With DD-PBE0 on HSE06 geometries, we obtain for Ca on Al's site next to Mg on Al's site in wurtzite AlN (space group P63mc) (charge 0, spin 1, about Cs symmetry, nucleus: Al with 4 N at 1.87 to 1.88 Å, 4.86 Å from the atom with the most spin, mean of 2 alike) (remark: the ground state is unsure) an e²qQ/h of ²⁷Al of 4.28 MHz and an integrated spin magnetization in the atom's Voronoi volume of -0.002 electrons.
With r2SCAN, we obtain for Ge on the Ga site neighboring Li on the Ga site in wurtzite gallium mononitride (total magnetic moment 2 μB for q = +1 and 1 μB for q = 0) (remark: one charge would lose its carrier to a band; this method missed its lab check) an E(+/0) - E_VBM of -0.07 eV and a donor ionization energy (+/0) of 2.43 eV.
With ωB97M-V/SMD//B3LYP-D4, we obtain for the Ga-O bond cleavage of the Ga silicate cluster model Ga(OH)2(H2O)-OSi(OH)3 by acid hydrolysis with H3O⁺ in water (with 3 extra water molecules treated explicitly, 1 mol L⁻¹ etchant, via hydrolysis) (remark: this method missed its lab check; includes the metal's uptake of water; the metal may hold too few waters; forms with a further bridge, which can be much lower, were left out) a relative Gibbs energy of the pre-reactive complex (25 °C, separated reactants as zero) of -14.4 kJ/mol and a Gibbs free energy of the product complex relative to the separated reactants at 25 °C of 1.3 kJ/mol.
Calculations on MoO2I adsorbed on Mo(111) with rev-vdW-DF2 (remark: a pose with a barely broken bond is lower; some starts fell apart, so it may be short-lived) yield a shortest molybdenum-molybdenum bond from adsorbate to surface of 2.49 Å, a smallest bond length between I of the adsorbate and Mo of the surface of 2.72 Å, a smallest bond length between O of the adsorbate and Mo of the surface of 2.02 Å, a Mo-I bond length of the adsorbed species of 2.95 Å and a longest molybdenum-oxygen bond length in the adsorbate of 2.01 Å.